DFT results

KNa2LaCl6 (R3) | r2SCAN+D3(BJ) | theoretical maximum bandgap in the neighbourhood of the Fermi energy: 5.214 eV | theoretical E_gap (HOMO-LUMO): 5.214 eV
NiAs-type PtSn (P63/mmc, No. 194), Cr dopant on a Sn site, 1/16 substitution | r2SCAN | lattice constant a: 4.123 Å | cell parameter along the c axis: 5.478 Å | average nearest-neighbor distance at the 6-coordinate dopant site: 2.751 Å | volume change per atom: -0.574 %
Zr2RuPd (P4/mmm, No. 123), neutral antisite Zr on the Pd sublattice, 32-atom supercell, referenced to the pure elements | PBEsol | E_f: 1.74 eV
Cs2Pb2STe2 (C2/m, No. 12), neutral missing Pb atom, simulation box of 28 atoms | PBE0 | theoretical maximum bandgap in the neighbourhood of the Fermi energy: 1.174 eV | theoretical E_gap (HOMO-LUMO): 0.468 eV
Nb5SiAs2 (C2/c, No. 15), neutral antisite Nb on the As sublattice, 32-atom supercell, referenced to the pure elements | PET-OMat-S (machine-learned potential) | E_f: 2.47 eV
ZrPtSe2Te2 (P3m1, No. 156), neutral antisite Zr on the Pt sublattice (next to 3 Se and 3 Te), 36-atom supercell, referenced to the pure elements | OFR2 (remark: doubtful: it includes the strain energy of another functional's geometry) | E_f: -1.29 eV
WMoS2Te2 (Pm) | PET-OMat-S+D3(BJ) (machine-learned potential) | bulk modulus: 68 GPa
Sr2Pt3AuGe4 (P-4m2, No. 115), neutral missing Ge atom (site 2 of 3), simulation box of 30 atoms | HSE06 | density of states N(E) averaged over approximately EF ± 0.4 eV: 0.358 states/eV per atom
MnNb2Ge (Ama2, No. 40) | HSEsol | theoretical energy band gap: 0.00 eV
Sn4Ge3Si5 (Pm, No. 6), Bi dopant on a Sn site (next to 2 Si and 2 Sn), 1/8 substitution | r2SCAN (remark: doubtful) | substitution energy: 0.82 eV
Ge5C (P-3m1, No. 164), neutral native Ge interstitial, supercell of 36 atoms, under germanium-rich conditions | LDA (remark: doubtful: it includes the strain energy of another functional's geometry) | E_f: 0.47 eV
Y3Co2Sn3 (P-1, No. 2), Bi dopant on a Sn site (3-fold site), 1/12 substitution | AM05 (remark: doubtful: it includes the strain energy of another functional's geometry) | substitution energy: 0.61 eV